LaSc$_{3}$Se$_{6}$ (10$\bar{1}$) surface (space group P2$_{1}$/m); r2SCAN+rVV10; surface energy: 0.77 J m⁻²
FeCo$_{6}$Al$_{5}$ (010) surface (space group Cmmm); RPBE; surface energy: 1.81 J m⁻²
Ca2GeO4 (space group Pbam), (111) surface; DFT (r2SCAN); surface energy: 0.75 J m⁻²
YAgBi2 (space group P4/nmm), (111) surface; r2SCAN+rVV10; surface energy: 0.79 J m⁻²
RbVN$_{2}$ (301) surface (space group I$\bar{4}$2d); r2SCAN+rVV10 (remark: may be polar); surface energy: 1.55 J m⁻²
Pd5InAl2 (space group Cmmm), (010) surface; DFT (r2SCAN); surface energy: 1.31 J m⁻²
CsCl-type MnRh (110) surface; DFT (r2SCAN); surface energy: 1.95 J m⁻²
Ag3PS4 (space group Pmn21), (110) surface; r2SCAN+rVV10 (remark: perhaps lowered by a distortion); surface energy: 0.34 J m⁻²
Zr$_{5}$RuSb$_{3}$ (11$\bar{2}$2) surface (space group P6$_{3}$/mcm); DFT-PBEsol; surface energy: 1.35 J m⁻²
Mg$_{15}$HgGa$_{8}$P$_{8}$N$_{32}$ (11$\bar{1}$) surface (space group P1); DFT (r2SCAN); surface energy: 1.52 J m⁻²
Sr8HfZr7O24 (space group P-1), (02-3) surface; DFT (r2SCAN); surface energy: 1.34 J m⁻²
Gd$_{2}$Sb (110) surface (space group I4/mmm); r2SCAN+rVV10; surface energy: 1.00 J m⁻²
BaY2Te4 (space group Pnma), (101) surface; r2SCAN+rVV10; surface energy: 0.70 J m⁻²
Ho$_{2}$In (10$\bar{1}$0) surface (space group P6$_{3}$/mmc); DFT (r2SCAN); surface energy: 1.12 J m⁻²
Cu2ZnIn2S5 (space group C2221), (501) surface; DFT (r2SCAN); surface energy: 0.56 J m⁻²
orthorhombic potassium thiocyanate (112) surface; DFT (r2SCAN); surface energy: 0.15 J m⁻²
Tl2HgSnTe4 (space group I-42m), (321) surface; r2SCAN+rVV10; surface energy: 0.38 J m⁻²
InAsSe$_{3}$ (010) surface (space group Cmc2$_{1}$); r2SCAN+rVV10; surface energy: 0.15 J m⁻²
ScZn$_{8}$Si$_{7}$Sb$_{16}$ (102) surface (space group I$\bar{4}$); DFT (r2SCAN); surface energy: 0.63 J m⁻²
HoPdSn (20$\bar{2}$1) surface (space group P$\bar{6}$2m); DFT (r2SCAN); surface energy: 1.22 J m⁻²
Ta$_{5}$Ru$_{6}$Rh (123) surface (space group Immm); DFT (r2SCAN); surface energy: 2.49 J m⁻²
Tl$_{9}$HoTe$_{6}$ (101) surface (space group I4/m); r2SCAN+rVV10; surface energy: 0.31 J m⁻²
Li$_{2}$Cd$_{2}$O$_{3}$ (01$\bar{1}$5) surface (space group R$\bar{3}$m); DFT (r2SCAN); surface energy: 0.71 J m⁻²
InGe$_{2}$SbTe$_{5}$ (01$\bar{1}$2) surface (space group P3m1); r2SCAN+rVV10; surface energy: 0.41 J m⁻²